Rb2YCuCl6 in Fm-3m, no. 225 / PBEsol / ρ 3.388 g/cm³ / mean nearest-neighbour distance 2.716 Å / cell parameter a 10.17 Å / average nearest-neighbor distance at the 6-coordinate Y site 2.603 Å
Hf2FePt3 in R-3m, no. 166 / MACE-MPA-0 (machine-learned potential) / formation energy from the elements -0.72 eV atom⁻¹
Bi3SbTe6 in Cm, no. 8, (100) in-plane biaxial strain of +2% / revPBE+D3(BJ) (remark: doubtful: the gap is so narrow that the bands may be crossed or inverted) / computed lowest direct bandgap 0.072 eV
BaNCTeCl in P2_1/m, no. 11 / HSE06@PBE / computed band gap Eg 3.50 eV